DFT results

We ran TASK on the neutral V_{Sb} defect (5-fold site) in Ni4PdLa2Sb3 in P-4m2 (30-atom cell) and found that its DOS within ~0.4 eV of E_F is 0.648 states/eV per atom.